First-principles data

Compound; Case; Functional; Remark; Zn 2p3/2 core-level shift with respect to the substrate line [eV]
hydroxylated wurtzite ZnO(0001) (5.6 bridging OH/nm²); "surface Zn atom (bonded to 3 O, and to O of the adsorbate; 1.2 Å below the adsorbate-free surface's top heavy atom; one of 2 alike) beside intact adsorbed HCOOH, at a coverage of 0.92/nm²"; HSE06 ΔSCF on r²SCAN+rVV10 geometries; "the slab has an unscreened polarization field; the slab's own field lowers the top's lines by roughly 0.2 eV against the substrate's; at best metastable, as a reacted form is lower; a bond of the surface opens"; 0.27